Calculated properties

Q: What does PBEsol give for the (0001) ilmenite lithium metaniobate surface (18.9 Å film)?
A: The surface energy σ is 0.3 J/m^2.

Q: What does PET-MAD-S 1.6 (machine-learned potential) give for the (010) surface of monoclinic CuF2 [P21/c] (7.0 Å film)?
A: The surface energy σ is 0.8 J/m^2.

Q: What does PBE give for the (001) NaNiSe$_{2}$ surface [#15] (4.9 Å film) (remark: doubtful: it includes the strain energy of another functional's geometry)?
A: The surface energy σ is 0.3 J/m^2.

Q: What does SevenNet-0 (machine-learned potential) give for the (11$\bar{2}$0) NiAs-type chromium(II) telluride surface (8.1 Å film)?
A: The surface energy σ is 0.5 J/m^2.

Task: estimate the PET-OMat-S (machine-learned potential) result for the (110) tetragonal silver gallium disulfide surface (8.2 Å film).
Answer: surface energy σ 0.3 J/m^2

Task: estimate the PET-OMAD-S (machine-learned potential) result for the (11$\bar{2}$0) Zr$_{2}$CN surface [#166] (4.9 Å film).
Answer: surface energy σ 3.4 J/m^2

Q: What does LDA give for the (100) K$_{2}$CdSiSe$_{4}$ surface [#82] (11.3 Å film) (remark: doubtful: it includes the strain energy of another functional's geometry)?
A: The surface energy σ is 0.3 J/m^2.

Q: What does PET-OMat-S (machine-learned potential) give for the (001) WGeSi surface [#63] (7.0 Å film)?
A: The surface energy σ is 1.7 J/m^2.